{"formula": "fcc Ir bicrystal with Σ9 (221)[1-10] symmetric tilt grain boundaries", "case": "strained perpendicular to the boundary plane at 0 K, in-plane lattice constants frozen, 76-site cell, smallest lateral dimension 5.4 Å, interboundary distance 13 Å, ENCUT 450 eV, strain from the clean-bicrystal length", "xc": "r²SCAN", "Ir–Ir separation of the most stretched neighbour pair at 0% strain [angstrom]": 2.74, "largest void radius at 0% strain (measured to the nearest nucleus) [angstrom]": 2.1}